## GaB3N3P (Pmm2), at 4 GPa
rev-vdW-DF2 results
distance from P to its farthest first-shell neighbor: 1.878 Å
volumetric strain: -9.118 %

## B4P2AsSb (Pmm2), -1% uniaxial strain along [001]
r²SCAN results
distance from P to its farthest first-shell neighbor: 2.016 Å
strain averaged over the two transverse directions: 0.197 %

## InGa2AlP4 (Cm), -2% biaxial strain in the (010) plane
GGA-PBE results
distance from P to its farthest first-shell neighbor: 2.533 Å
lattice strain perpendicular to the (010) planes: 1.257 %

## In4Al2P3As3 (Pmm2), -3% biaxial strain in the (001) plane
GGA-PBEsol results
distance from P to its farthest first-shell neighbor: 2.531 Å
lattice strain perpendicular to the (001) planes: 3.249 %

## Nb2AsP (Pc), -0.75% uniaxial strain along [001]
GGA-PBEsol results
distance from P to its farthest first-shell neighbor: 2.584 Å
strain averaged over the two transverse directions: 0.203 %

## beta-niobium oxide phosphate (Pnma), -1% uniaxial strain along [100]
GGA-PBEsol results
distance from P to its farthest first-shell neighbor: 1.541 Å
strain averaged over the two transverse directions: 0.345 %

## MnPS3 (manganese phosphorus trisulfide) (C2/m), -1.5% uniaxial strain along [100]
rev-vdW-DF2 results
distance from P to its farthest first-shell neighbor: 2.212 Å
strain averaged over the two transverse directions: 0.323 %

## TaNbP2 (Imm2), +0.75% uniaxial strain along [010]
GGA-PBE results
distance from P to its farthest first-shell neighbor: 2.550 Å
strain averaged over the two transverse directions: -0.232 %

## Al8P7As (Pmm2)
GGA-PBE results
distance from P to its farthest first-shell neighbor: 2.396 Å

## GaPO4 (gallium orthophosphate) (C2221), -0.8% uniaxial strain along [010]
GGA-PBEsol results
distance from P to its farthest first-shell neighbor: 1.543 Å
strain averaged over the two transverse directions: 0.174 %

## BaPbPI (Pmm2), at 1.5 GPa
GGA-PBE results
distance from P to its farthest first-shell neighbor: 3.036 Å
volumetric strain: -8.028 %

## MnP-type WP (Pnma), +1.5% biaxial strain in the (001) plane
GGA-PBE results
distance from P to its farthest first-shell neighbor: 2.876 Å
lattice strain perpendicular to the (001) planes: -1.165 %

## In3P2As (Cm), -3% biaxial strain in the (001) plane
GGA-PBEsol results
distance from P to its farthest first-shell neighbor: 2.560 Å
lattice strain perpendicular to the (001) planes: 2.292 %

## SiPBr (Ima2), +3% uniaxial strain along [001]
PBE+D3(BJ) results
distance from P to its farthest first-shell neighbor: 2.156 Å
strain averaged over the two transverse directions: -1.129 %

## In2Al2As2SbP (Pm), -1% biaxial strain in the (100) plane
GGA-PBE results
distance from P to its farthest first-shell neighbor: 2.628 Å
lattice strain perpendicular to the (100) planes: 0.993 %

## In4Al2P3Sb3 (Cm), +3.6% uniaxial strain along [100]
r²SCAN results
distance from P to its farthest first-shell neighbor: 2.609 Å
strain averaged over the two transverse directions: -0.948 %

## MgCuPCl (Pmm2)
GGA-PBE results
distance from P to its farthest first-shell neighbor: 2.502 Å

## Ga3Al2P5 (Cm), -1% uniaxial strain along [100]
DFT-LDA results
distance from P to its farthest first-shell neighbor: 2.350 Å
strain averaged over the two transverse directions: 0.218 %

## In2GaAlAs3P (Cm), +1.2% biaxial strain in the (001) plane
GGA-PBEsol results
distance from P to its farthest first-shell neighbor: 2.558 Å
lattice strain perpendicular to the (001) planes: -1.024 %

## NiPS3 (C2/m), -0.5% biaxial strain in the (001) plane
r²SCAN+rVV10 results
distance from P to its farthest first-shell neighbor: 2.162 Å
lattice strain perpendicular to the (001) planes: 0.179 %

## TaNbAsP (Imm2)
GGA-PBEsol results
distance from P to its farthest first-shell neighbor: 2.547 Å

## In2PAs (Cm), +1% uniaxial strain along [100]
GGA-PBE results
distance from P to its farthest first-shell neighbor: 2.618 Å
strain averaged over the two transverse directions: -0.260 %

## Al3InP4 (Amm2), +0.75% uniaxial strain along [100]
GGA-PBE results
distance from P to its farthest first-shell neighbor: 2.538 Å
strain averaged over the two transverse directions: -0.191 %

## K2PO3F (dipotassium monofluorophosphate) (Pnma), -1.2% uniaxial strain along [100]
r²SCAN results
distance from P to its farthest first-shell neighbor: 1.647 Å
strain averaged over the two transverse directions: 0.253 %

## InAl2P3 (Pmm2)
r²SCAN results
distance from P to its farthest first-shell neighbor: 2.541 Å

## AlB5N3P3 (Amm2), at 3 GPa
PBE+D3(BJ) results
distance from P to its farthest first-shell neighbor: 1.897 Å
volumetric strain: -5.861 %

## WMoP2I2 (Pmc21), -1.5% biaxial strain in the (010) plane
r²SCAN+D3(BJ) results
distance from P to its farthest first-shell neighbor: 2.677 Å
lattice strain perpendicular to the (010) planes: 0.681 %

## GaAlNP (Cm), +1.6% biaxial strain in the (001) plane
r²SCAN results
distance from P to its farthest first-shell neighbor: 2.397 Å
lattice strain perpendicular to the (001) planes: -1.317 %

## In4Ga2P3As3 (Cm), +2% uniaxial strain along [001]
r²SCAN results
distance from P to its farthest first-shell neighbor: 2.595 Å
strain averaged over the two transverse directions: -0.657 %

## murashkoite (iron monophosphide)
GGA-PBEsol results
distance from P to its farthest first-shell neighbor: 2.574 Å

## Li3PS2Se2 (Fmm2)
GGA-PBE results
distance from P to its farthest first-shell neighbor: 2.230 Å

## GaAlPAs (Pmm2), +0.5% biaxial strain in the (001) plane
GGA-PBEsol results
distance from P to its farthest first-shell neighbor: 2.385 Å
lattice strain perpendicular to the (001) planes: -0.486 %